Computed values

We ran r²SCAN on a Zn atom (bonded to 4 O; to 5 O without the defect; 2.52 Å from the defect) at interstitial H (charge +1; as a hydroxyl; nearest metals In at 2.5 Å, Zn at 2.5 Å, Zn at 2.5 Å, Ga at 2.7 Å and Ga at 3.0 Å) in amorphous phase of In-Ga-Zn-O with 3:1:2 cation stoichiometry (remark: such values missed their lab check; a learned potential made the glass) and found that its ⁶⁷Zn NQCC (C_Q) is 15.2 MHz and its asymmetry η$_Q$ of the quadrupole coupling tensor is 0.32.